DFT results

According to r2SCAN on r2SCAN+rVV10 geometries, reacted GaMe3 (split into C2H6Ga (on As) and CH3 (on Ga)) on bare GaAs (110) substrate (coverage 0.74 per nm²) (remark: other products may be lower) has an adsorbate-induced vacuum level shift relative to the adsorbate-free surface of -0.41 eV.

According to rev-vdW-DF2, cyclo[C(CHCH₂)CCCHCH]_ad + O_ad → cyclo[C(CHCH)CCCHCH]_ad + OH_ad on the (101̄5) surface of Ru (remark: not checked against measurements) has an energy of reaction with all species adsorbed separately of 0.18 eV.

At the PBEsol ΔSCF on r2SCAN geometries level, N on O's site in β-Ga2O3 [C2/m] (charge +1, on the O site with 3 Ga at 1.84 to 1.94 Å, atom: N with 1 O at 1.56 Å and 3 Ga at 1.96 to 2.04 Å, part of the defect) (remark: such values missed their lab check) shows a N 1s XPS chemical shift vs. N on the O site (q = -1) of 3.84 eV.

At the r2SCAN on HSE06 geometries level, a pair made of N incorporated on the O sublattice and a native Zn interstitial (N_O–Znᵢ) in wurtzite ZnO [P6₃mc] (charge +2, spin 1/2, about C1 symmetry, nucleus: Zn with 3 O at 1.95 to 1.97 Å and 1 N at 2.09 Å, 2.09 Å from the atom with the most spin) (remark: the isotropic part lacks core polarization) shows an isotropic part of the zinc-67 hyperfine coupling of -20.1 MHz and an axial hyperfine parameter b(⁶⁷Zn) (where A∥ = a + 2b) of 6.50 MHz.

According to r2SCAN+rVV10, the reaction Hf(NMe2)4 → C8H23HfN4* + H* (by C-H scission; Hf(NMe2)4 = tetrakis(dimethylamido)hafnium) at a full inhibitor layer of butanal (bound by butanal → C4H7O* + ½ H2; 4.0 per nm²), less one molecule per cell, on clean W(110) (1.48 nm² cell) has a reacting C-H distance at the transition state of 1.58 Å, a reacting H-W distance at the transition state of 1.84 Å and a reacting C-W distance at the transition state of 2.34 Å.

According to PBEsol ΔSCF on r2SCAN+rVV10 geometries, a Si atom (bonded to 2 N and 2 C) of intact adsorbed SiMe2(NMe2)2 on clean Rh(111) (coverage 1.01 per nm²) (remark: not checked against measurements; the hole is probably overscreened in this small cell) has a core-level Si 2p3/2 binding-energy shift (relative to Si bonded to 2 N and 2 C in gaseous SiMe2(NMe2)2, after adding the adsorbate-free surface's work function) of 1.08 eV.

According to LAK on r2SCAN geometries, a Zn atom (bonded to 3 O; to 4 O without the defect; 2.75 Å from the defect) at an O vacancy holding one H (charge -1; as H on metal; the missing O was bonded to 4 Zn; nearest metals Zn at 1.8 Å, Zn at 1.9 Å, Zn at 2.1 Å, Zn at 2.7 Å and Zn at 3.1 Å) in amorphous In-Zn oxide (In:Zn = 1:5) (remark: such values missed their lab check; a learned potential made the glass; it may ionize in a larger cell; metals trap two of the electrons, and in HSE06 such forms are almost never as stable as charge +1) has a ⁶⁷Zn NMR quadrupolar coupling parameter C_Q of 54.3 MHz.

At the rev-vdW-DF2 level, the reaction TaF* → Ta* + F* on N-terminated ε-TaN(10-11) (remark: this method puts whole depositions too far uphill) shows an energy of reaction with all species adsorbed separately of 0.64 eV.